Task: estimate the SevenNet-0 (machine-learned potential) result for Ca2AuCuP2 [P-6m2] (+1% biaxial strain in the (10-10) plane) (remark: without LO-TO splitting).
Answer: maximum zone-center phonon frequency (no LO-TO splitting) 311 cm-1